Computed values

monoclinic CaP2 (space group P21/m) by MACE-MPA-0 (machine-learned potential) → K0 52 GPa
cubic Bi4UY3 (space group Pm-3m) by GGA-PBEsol → K0 61 GPa
monoclinic ZnMg2Cd3Se5Te (space group Cm) by PET-MAD-S 1.6+D3(BJ) (machine-learned potential) → K0 49 GPa
orthorhombic Cu12Al3Ti (space group Fmm2) by EAM (force field) (remark: doubtful: it relaxed to a cell whose proportions differ from the given one's by over 8%) → K0 97 GPa
orthorhombic ordered Ta0.5Nb0.5NiSi (space group Pmn21) by r²SCAN → K0 230 GPa
orthorhombic IrLu5LaTe2 (space group Amm2) by MACE-MPA-0 (machine-learned potential) → K0 66 GPa
tetragonal PtRh8 (space group I4/mmm) by SevenNet-0 (machine-learned potential) → K0 264 GPa
tetragonal RhMnHf2 (space group P4/mmm) by PET-OMat-S (machine-learned potential) → K0 173 GPa
monoclinic Ga4Ir2Sc3 (space group C2/m) by PET-MAD-S 1.6 (machine-learned potential) → K0 118 GPa
trigonal Bi8Pt4PdNi3 (space group P-3m1) by PET-OMat-S (machine-learned potential) → K0 93 GPa
Rh5Sn (space group Cmmm) by GGA-PBEsol → K0 250 GPa
AcLaTl2Te3Se (space group Pm) by GGA-PBEsol → K0 30 GPa
tetragonal Rh2Mg2Sr (space group I4/mmm) by HSE12s → K0 70 GPa
orthorhombic V5Ti (space group Cmmm) by MEAM (force field) → K0 148 GPa
orthorhombic RuBC (space group Amm2) by HSE → K0 317 GPa
Nb6Ru7 (space group R-3m) by GGA-PBEsol → K0 261 GPa